Simulation summary

## RuAl(110) with 1.0 Cl per nm² on its terrace, etch step *Ru + *Cl → RuCl(g) (the Ru is an adatom, and takes Cl from the terrace), 1.00 nm² cell
r2SCAN+rVV10 results
remark: r2SCAN+rVV10's magnetism here may be an artefact
net Bader charge on the reacting Al atom at the saddle point: 2.14 e
net Bader charge on the reacting Cl atom at the saddle point: -0.64 e